Within DFT-LDA, sodium hexafluoroindate (Na3InF6) [Fm-3m] (external pressure of 5 GPa) is found to have a computed band gap of 5.0 eV.

ZrSi5C3Ge3 [Pm] was studied in GGA-PBE, where its computed band gap equals 0.0 eV.

Ge3Hf3N8 [Pm] was studied in HSE06@PBE, where its computed band gap equals 2.3 eV.

Within GGA-PBE, TaW2N3 [R32] (+2% biaxial strain parallel to (0001)) is found to have a computed band gap of 0.0 eV.

Within HSE06@PBE, ilmenite-type lithium metaarsenate [R-3] is found to have a computed band gap of 5.5 eV.

Within DFT-LDA, a sheet of NbSSe (-0.75% biaxial strain in its plane) is found to have a computed band gap of 0.0 eV.

Measurements on Mg3As2 (cubic, Ia-3) find a band gap of 2.6 eV. Within DFT-LDA, trigonal trimagnesium diarsenide is found to have a computed band gap of 0.8 eV.

Within PBE0@PBE, ordered In0.75Ga0.25S [I422] (external pressure of 0.5 GPa) is found to have a computed band gap of 1.3 eV.